DFT results

Within scalar-relativistic r2SCAN, a single gas-phase pair of neutral N and Os atoms (lowest electronic state found, interaction energy divided by the bare nuclear Coulomb repulsion) (remark: not checked against measurements) is found to have a screening function (0.2 Å apart) of 0.218, a screening function (0.25 Å apart) of 0.167, a screening function (0.3 Å apart) of 0.131, a screening function (0.35 Å apart) of 0.102, a screening function (0.4 Å apart) of 0.0804 and a screening function (0.45 Å apart) of 0.0642. Within scalar-relativistic r2SCAN, a single gas-phase pair of neutral S and Br atoms (lowest electronic state found, interaction energy divided by the bare nuclear Coulomb repulsion) (remark: not checked against measurements) is found to have a screening function (0.5 Å apart) of 0.0696, a screening function (0.6 Å apart) of 0.0464, a screening function (0.7 Å apart) of 0.0324, a screening function (0.8 Å apart) of 0.0237, a screening function (0.9 Å apart) of 0.0177 and a screening function (1 Å apart) of 0.0131. Within scalar-relativistic r2SCAN, a single gas-phase pair of neutral Mg and Cl atoms (lowest electronic state found, interaction energy divided by the bare nuclear Coulomb repulsion) (remark: not checked against measurements) is found to have a screening function (0.9 Å apart) of 0.0248, a screening function (1 Å apart) of 0.0191, a screening function (1.1 Å apart) of 0.0147, a screening function (1.2 Å apart) of 0.0109, a screening function (1.3 Å apart) of 0.00758 and a screening function (1.4 Å apart) of 0.00482. Within scalar-relativistic r2SCAN, an isolated pair of neutral Ne and Na atoms (lowest electronic state found, the interaction energy over the bare nuclei's repulsion) (remark: not checked against measurements) is found to have a screening function (2.4 Å apart) of 0.000190, a screening function (2.6 Å apart) of 0.000141 and a screening function (2.8 Å apart) of 0.000106.